At the PBE level, MoCoSi [P-62m] (+0.75% uniaxial strain along [11-20]) shows a N(E) within ~0.2 eV of EF of 1.104 states/eV per atom, an E_strain of 0.570 meV per atom and a uniaxial stress (tension positive) of 1.995 GPa. At the CHGNet 0.3.0 (machine-learned potential) level, HfZrO4 (hafnium zirconium oxide) [#7] shows a mean atomic volume of 11.5 A^3/atom. According to PET-OMat-S (machine-learned potential), CuPt-ordered Ga2PAs (-1.5% biaxial strain parallel to (11-20)) has a lowest optical phonon frequency at Γ (imaginary shown as negative) of 60.14 cm^-1. According to GFN1-xTB (tight binding), PtNi3Si4 (platinum nickel silicide) [#6] (+2.4% biaxial strain parallel to (010)) (remark: doubtful: it relaxed to a cell whose proportions differ from the given one's by over 8%) has a mean atomic volume of 14.7 A^3/atom.